With PBEsol, we obtain for the (100) tetragonal TaIr surface (I4_1/amd) (thickness t = 9.7 Å) a density of states within about 0.2 eV of the Fermi level of 0.803 states/eV per atom. Calculations on Pt4Ni3Sn (I4/mmm) with PBEsol+SOC yield a density of states within about 0.2 eV of the Fermi level of 1.261 states/eV per atom, a largest spin moment on one atom of 0.528 μB and a largest orbital moment on one atom, in size of 0.029 μB. Calculations on SrAuBi (P-6m2) with HSE06 yield a density of states within about 0.2 eV of the Fermi level of 0.167 states/eV per atom and a mean Fermi velocity of 4.344 10⁵ m/s. Calculations on the (100) tetragonal Mn2FeNi surface (I-4m2) (thickness t = 7.0 Å) with SOGGA (remark: doubtful) yield a density of states within about 0.2 eV of the Fermi level of 1.337 states/eV per atom, a spin polarisation near the Fermi level of -18.04 % and a largest spin moment on one atom of 3.243 μB.